## a-HfO2 slab with 6.7 surface OH per nm², reaction O-H* + Hf(NO3)4 → O-Hf(NO3)3* + HNO3, A = 1.19 nm², P = 10 Pa
transition-state theory on ωB97M-V//r²SCAN+rVV10 results
remark: r2SCAN+rVV10 missed its lab check on sticking probabilities; a lower, reacted state exists; one patch of a glass that a learned potential made
Arrhenius activation energy E_a with the adsorbed state as initial state, T = 250 °C: 0.94 eV
log10 of the forward rate constant from the adsorbed state (s⁻¹) at 250 °C: 4.0
log10 of the back-reaction rate constant in s⁻¹ at 250 °C: 9.3
log10 of the reaction probability at 250 °C: 0.0